Simulation summary

Hf2TiSnO8 (P2); PBE; transverse speed of sound in a polycrystal 2.654 km/s; elastic Debye temperature 372.9 K